Simulation summary

YCu4P2 in P42/mnm, (001) surface, 3.7 Å film by GGA-PBEsol → density of states within about 0.2 eV of the Fermi level 0.464 states/eV per atom
Ga₄N₃As in Cm by HSE06 → density of states within about 0.2 eV of the Fermi level 0.039 states/eV per atom
Sn₃TaSSe₇ in Pm, 2D sheet, 1L by r²SCAN → density of states within about 0.2 eV of the Fermi level 0.148 states/eV per atom
IrCaP, film, in (100) orientation,, slab thickness of about 8 Å, surface indexed in the ordered cell by LDA → density of states within about 0.2 eV of the Fermi level 0.446 states/eV per atom